DFT results

Formula  Symmetry  System  Functional  Remark  Result
silicon  Fd-3m  Ni on Si's site at the Frank partial of vacancy type, Burgers vector 1/3⟨111⟩, line along ⟨110⟩, fault plane (111), core structure: 5/7 ring, with every atom fourfold, one defect per 15.4 Å of line  HSE06 on r2SCAN geometries  the same calculation in r2SCAN missed its lab check  binding energy to the dislocation (positive = attractive) for a mid-gap Fermi level, charge state 0 at the core and -1 in the bulk 2.16 eV; E_b to the dislocation (q = 0, E_b > 0 attractive) 2.16 eV; E_b to the dislocation (q = -1, E_b > 0 attractive) 1.87 eV
gallium arsenide  F-43m  N on As's site at the Ga core of the Lomer edge dislocation, Burgers vector 1/2⟨110⟩, line along ⟨110⟩, glide plane (001), core structure: 5/7 ring, one defect per 16.0 Å of line  dielectric-dependent r2SCAN hybrid on r2SCAN geometries  the same calculation in r2SCAN missed its lab check in Si; the crystal between the cell's cores is strongly sheared  E_b to the dislocation (q = 0, E_b > 0 attractive) 1.17 eV
silicon carbide  F-43m  interstitial Na at the C core of the 30° Shockley partial, Burgers vector 1/6⟨112⟩, line along ⟨110⟩, glide plane (111), core structure: glide set, with its core atoms paired along the line, one defect per 12.3 Å of line  dielectric-dependent r2SCAN hybrid on r2SCAN geometries  the same calculation in r2SCAN missed its lab check in Si  E_b to the dislocation (q = +1, E_b > 0 attractive) 4.50 eV
indium phosphide  F-43m  O on P's site at the In core of the 90° Shockley partial, Burgers vector 1/6⟨112⟩, line along ⟨110⟩, glide plane (111), core structure: glide set, with the double-period reconstruction, one defect per 16.7 Å of line  r2SCAN  this method missed its lab check in Si; includes the potential of a charged line, which depends on the cell  E_b to the dislocation (q = +1, E_b > 0 attractive) 0.96 eV